DFT results

Formula	Symmetry	System	Functional	Remark	Formation enthalpy [eV]
Zr₂PdSi₂	P4/mbm, tetragonal	neutral Pd-on-Zr antisite defect, 40-site supercell, all Δμ = 0 relative to the elemental phases	optB88-vdW	doubtful: it includes the strain energy of another functional's geometry	1.57
K₂PbSSe	P-1, triclinic	neutral S-on-Se antisite defect, 30-site supercell, all Δμ = 0 relative to the elemental phases	LAK	doubtful: it includes the strain energy of another functional's geometry	-0.10
Sc6PdSi2	P31m	neutral Sc vacancy (11-fold site), 27-atom cell, from the pure elements	DFT-r2SCAN	-	1.84
La₂Pt₃AgGe₄	P-4m2, tetragonal	neutral Ge vacancy (site 2 of 3), 30-site supercell, all Δμ = 0 relative to the elemental phases	DFT-HSE06	doubtful: it includes the strain energy of another functional's geometry	1.71
KBr3	R-3m	neutral Br vacancy (4-fold site), 32-atom cell, Br-rich	DFT-HSE06	doubtful: it includes the strain energy of another functional's geometry	1.14
Al₆P₂As₃Sb	Pmm2, orthorhombic	neutral P vacancy (site 2 of 2), 24-site supercell, all Δμ = 0 relative to the elemental phases	SevenNet-0 (machine-learned potential)	-	3.59
BaMnPtO₆	P312, trigonal	neutral Pt-on-Mn antisite defect, 54-site supercell, all Δμ = 0 relative to the elemental phases	DFT-HSE06	doubtful: it includes the strain energy of another functional's geometry	3.39
Co₃GaAl₃	R-3m, rhombohedral	neutral Al-on-Ga antisite defect, 28-site supercell, all Δμ = 0 relative to the elemental phases	DFT-r2SCAN	doubtful	-0.41